First-principles data

| compound | symmetry | case | method | remark | result |
|---|---|---|---|---|---|
| wurtzite AlN | P63mc | -1% uniaxial strain along [0001] | PET-OMat-S (machine-learned potential) | - | strain-induced change in total energy 1.152 meV atom⁻¹; σ_uniaxial (tensile > 0) -3.303 GPa |
| Co2NiSi6 | P-3m1 | ε_biax = -2.4% in the (0001) plane | PBE | doubtful | strain-induced change in total energy 15.17 meV atom⁻¹ |
| InGa2Al2P5 | R3m | +1.5% biaxial strain in the (11-20) plane | GFN1-xTB (tight binding) | - | strain-induced change in total energy 4.376 meV atom⁻¹; mean in-plane stress σ∥ (positive = tensile) 2.034 GPa |
| tetragonal lead titanate | P4mm | -3% uniaxial strain parallel to [100] | PET-OMAD-S (machine-learned potential) | - | strain-induced change in total energy 4.288 meV atom⁻¹; σ_uniaxial (tensile > 0) -3.146 GPa |
| MnCo7 | Cmm2 | +3% uniaxial strain parallel to [100] | MACE-MPA-0 (machine-learned potential) | - | strain-induced change in total energy 5.496 meV atom⁻¹; σ_uniaxial (tensile > 0) 5.079 GPa |
| Ge3Si2 | R-3m | -2.4% biaxial strain in the (0001) plane | GFN1-xTB (tight binding) | - | strain-induced change in total energy 14.00 meV atom⁻¹; mean in-plane stress σ∥ (positive = tensile) -4.114 GPa |
| mercuric bromide | P4_2/nmc | under biaxial strain of -3% in the (001) plane, other dimensions fixed | rev-vdW-DF2 | - | strain-induced change in total energy 8.151 meV atom⁻¹; mean in-plane stress σ∥ (positive = tensile) -1.315 GPa |
| Ce2SnSiO8 | I-4m2 | -1% biaxial strain in the (110) plane | SevenNet-0 (machine-learned potential) | - | strain-induced change in total energy 1.580 meV atom⁻¹; mean in-plane stress σ∥ (positive = tensile) -1.760 GPa |